First-principles data

formula	symmetry	functional	remark	average vF [10⁵ m/s]
HfZrN2	P-6m2	r2SCAN+SOC	doubtful	4.696